DFT results

## α-cristobalite SiO2(101) with 4.9 single silanols per nm², band of the C-C stretch of CH2 bonded to C and Si (mixed with the C-C stretch of CH3 bonded to C; one mode per cell) at the reacting site after the step O-H* + Si(nPr)(OMe)3 → O-Si(nPr)(OMe)2* + MeOH, 1.6 nm² cell
PBEsol results
remark: not checked against measurements; the product may have lower forms; rough, from few k-points
in-plane infrared intensity Ix + Iy per cell: 12 km/mol